{"formula": "GaGe2SbTe6", "sg": "P1, triclinic", "xc": "Boltzmann equation in r2SCAN+rVV10", "ratio of coherence conductivity κc to total lattice thermal conductivity κL at 300 K (BTE with the r2SCAN functional) [%]": 13.00, "κL anisotropy (max/min) at 300 K from the r²SCAN phonon BTE": 1.20, "r2SCAN BTE phonon thermal conductivity κph in the direction of poorest heat conduction at 300 K [W/(m K)]": 0.56, "mean relative phonon linewidth at 300 K (BTE, r2SCAN) [%]": 2.70, "isotropic average of the lattice thermal conductivity tensor at 300 K (Boltzmann transport, r2SCAN meta-GGA) [W/(m K)]": 0.63}
{"formula": "La2O6W", "sg": "Pmn21, orthorhombic", "xc": "Boltzmann equation in r2SCAN", "ratio of coherence conductivity κc to total lattice thermal conductivity κL at 300 K (BTE with the r2SCAN functional) [%]": 34.56, "mean relative phonon linewidth at 300 K (BTE, r2SCAN) [%]": 3.73}
{"formula": "GeNiS", "sg": "Pbca, orthorhombic", "xc": "Boltzmann equation in r2SCAN+rVV10", "ratio of coherence conductivity κc to total lattice thermal conductivity κL at 300 K (BTE with the r2SCAN functional) [%]": 1.00, "mean relative phonon linewidth at 300 K (BTE, r2SCAN) [%]": 0.40}
{"formula": "K2InGaSn4", "sg": "P21", "xc": "Boltzmann equation in r2SCAN+rVV10", "ratio of coherence conductivity κc to total lattice thermal conductivity κL at 300 K (BTE with the r2SCAN functional) [%]": 10.90, "κL anisotropy (max/min) at 300 K from the r²SCAN phonon BTE": 1.07, "r2SCAN BTE phonon thermal conductivity κph in the direction of poorest heat conduction at 300 K [W/(m K)]": 1.37, "mean relative phonon linewidth at 300 K (BTE, r2SCAN) [%]": 2.43, "isotropic average of the lattice thermal conductivity tensor at 300 K (Boltzmann transport, r2SCAN meta-GGA) [W/(m K)]": 1.41}
{"formula": "BeI4Sr", "sg": "I41/a, tetragonal", "xc": "Boltzmann equation in r2SCAN+rVV10", "ratio of coherence conductivity κc to total lattice thermal conductivity κL at 300 K (BTE with the r2SCAN functional) [%]": 20.72, "κL anisotropy (max/min) at 300 K from the r²SCAN phonon BTE": 1.98, "r2SCAN BTE phonon thermal conductivity κph in the direction of poorest heat conduction at 300 K [W/(m K)]": 0.42, "mean relative phonon linewidth at 300 K (BTE, r2SCAN) [%]": 3.33, "isotropically averaged lattice contribution to the thermal conductivity at 300 K (vdW-corrected r2SCAN) [W/(m K)]": 0.70}
{"formula": "As6Ge6Mo3S15Se2Te5W8", "sg": "P3, trigonal", "xc": "Boltzmann equation in r2SCAN+rVV10", "ratio of coherence conductivity κc to total lattice thermal conductivity κL at 300 K (BTE with the r2SCAN functional) [%]": 2.00, "mean relative phonon linewidth at 300 K (BTE, r2SCAN) [%]": 0.30, "isotropically averaged lattice contribution to the thermal conductivity at 300 K (vdW-corrected r2SCAN) [W/(m K)]": 33.7}
{"formula": "Sc2WO6", "sg": "P42/mnm", "xc": "Boltzmann equation in r2SCAN", "ratio of coherence conductivity κc to total lattice thermal conductivity κL at 300 K (BTE with the r2SCAN functional) [%]": 6.18, "κL anisotropy (max/min) at 300 K from the r²SCAN phonon BTE": 1.10, "r2SCAN BTE phonon thermal conductivity κph in the direction of poorest heat conduction at 300 K [W/(m K)]": 9.48, "mean relative phonon linewidth at 300 K (BTE, r2SCAN) [%]": 2.30, "r2SCAN direction-averaged lattice thermal conductivity κL at 300 K [W/(m K)]": 10.13}
{"formula": "H4Mg3O", "sg": "Cmcm, orthorhombic", "xc": "Boltzmann equation in r2SCAN+rVV10", "ratio of coherence conductivity κc to total lattice thermal conductivity κL at 300 K (BTE with the r2SCAN functional) [%]": 2.00, "maximum-to-minimum directional phonon thermal conductivity ratio at 300 K from vdW-corrected r²SCAN": 2.1, "r2SCAN BTE phonon thermal conductivity κph in the direction of poorest heat conduction at 300 K [W/(m K)]": 10.28, "mean phonon Γ/ω (r2SCAN+vdW, 300 K) [%]": 1.5, "isotropic average of the lattice thermal conductivity tensor at 300 K (Boltzmann transport, r2SCAN meta-GGA) [W/(m K)]": 15.85}